DFT results

When a (011)-oriented Br₂F₁₀Ge surface (space group P2₁/c, No. 14) (outermost layer F (out of 3 F), subsurface F, Br, F, F, 2 F (out of 3 F) and BrF) is calculated with r2SCAN+rVV10, the azimuthally averaged tensile surface stress is 0.1 N/m.